Computed values

rhombohedral AlZn (#166) by PBE+D3 → electronic DOS in a window of about ±0.2 eV centered on the Fermi energy 0.313 states/eV per atom, mean Fermi speed 14.46 10⁵ m/s
cubic Ru3Pd (111) surface (#221), 8.7 Å film by PBE (remark: doubtful: it includes the strain energy of another functional's geometry) → surface energy γ 2.06 J/m^2
hexagonal Ir3LaGe2 (#191), barium dopant on a lanthanum site (BaLa), 1 in 6 by PBEsol → lattice parameter along the a axis 5.646 Å, lattice parameter c 3.806 Å, average distance from the impurity site to the 20 nearest atoms 3.433 Å, relative change in mean atomic volume 0.653 %
InSbSTe2 (R3m) by HSEsol → calculated minimum direct energy gap 0.553 eV
monoclinic ZnP2O6 (001) surface (#15), 9.5 Å film by RPBE → ionization energy 7.06 eV
hexagonal Fe2AsI (#187) by PBEsol → longitudinal sound velocity v_l (polycrystalline) 3.224 km/s, isotropic aggregate V_S 1.545 km/s, elastic Debye temperature θ_D 197.7 K
rhombohedral ZrSiC2 (#160), neutral silicon vacancy (VSi), 64-atom cell by HSE06@PBE → calculated widest band gap in the vicinity of the Fermi level 0.905 eV
orthorhombic Al2NiTi3Hf3 (#38) by LDA → average volume per atom 16.9 A^3/atom
rhombohedral WO2 (#160) by r2SCAN (remark: doubtful: it includes the strain energy of another functional's geometry) → formation energy per atom -2.05 eV/atom; vs experiment: WO2 (P21/c): formation enthalpy = -587 kJ/mol
orthorhombic CuKS2 (#63) by PBEsol+D3(BJ) → electron effective mass m* 0.63 mₑ
monoclinic MoWSi4 (#11), bismuth dopant on a silicon site (BiSi) (next to 3 Mo, 5 Si and 2 W), 6.25% Bi by r2SCAN → electronic DOS in a window of about ±0.4 eV centered on the Fermi energy 0.151 states/eV per atom
orthorhombic BiK3S4 (#36) by PBE+D3 (remark: doubtful) → electron effective mass m* 0.81 mₑ
TaNb2N3 (R32), (10-10) surface, 8.8 Å film by PBEsol → nearest-neighbor distance averaged over all atoms 2.139 Å, extent of the slab's atomic coordinates along the surface normal 7.165 Å, smallest interatomic separation 2.034 Å
alpha-quartz SiO2 (P3221) by HSE06@PBE → calculated widest band gap in the vicinity of the Fermi level 7.700 eV, calculated HOMO-LUMO energy gap ΔE_HL 7.700 eV; vs experiment: band gap = 9.0 eV (quartz, approximate)
orthorhombic Zn3CdS2Te2 (#35) by PET-OMAD-S (machine-learned potential) → average volume per atom 24.7 A^3/atom
orthorhombic PtSnTe4 (#74) by PET-MAD-S 1.6 (machine-learned potential) → G_VRH 15.82 GPa, Young's modulus (Voigt–Reuss–Hill average) 39.65 GPa, Poisson's ratio (Voigt–Reuss–Hill average) 0.253, longitudinal sound velocity v_l (polycrystalline) 2.575 km/s, isotropic aggregate V_S 1.480 km/s, elastic Debye temperature θ_D 154.8 K
Na3BaSr2P3 (Amm2) by PBE → m_h* (harmonic average over directions) 0.319 mₑ, energy relative to the composition-weighted average of NaSrP and NaBaP in their P-62m forms 3.538 meV atom⁻¹
cubic SrSi2 (001) surface (#212), 4.9 Å film by BLYP+D3(BJ) (remark: doubtful: it includes the strain energy of another functional's geometry) → surface energy γ 1.17 J/m^2
monoclinic Zn4MgCd3S5Se3 (#8) by PBE → m_h* (harmonic average over directions) 0.403 mₑ, energy relative to the composition-weighted average of Cd3Zn5S5Se3 and Cd3Mg5S5Se3 in their Cm forms 6.192 meV atom⁻¹
tetragonal Ni4HfAs2 (001) surface (#136), 3.8 Å film by PBE → calculated band gap 0.00 eV
tetragonal AuNa2 (101) surface (#140), 6.5 Å film by r2SCAN+SOC → electronic DOS in a window of about ±0.2 eV centered on the Fermi energy 0.293 states/eV per atom
BiTeCl (P63mc), sheet, 2 layers by HSEsol (remark: doubtful) → EA 5.80 eV
KTiPBr (R3m), (11-20) surface, 7.5 Å film by PBEsol (remark: doubtful: the cells may differ in a second way, such as a distortion that only some of them made, so their differences needn't come from the stated change) → EA 2.47 eV
monoclinic MoWP2As2 (#8) by r2SCAN → lattice parameter along the a axis 11.47 Å, unit cell dimension b 3.230 Å, lattice parameter c 5.163 Å, β (conventional cell) 90.60 deg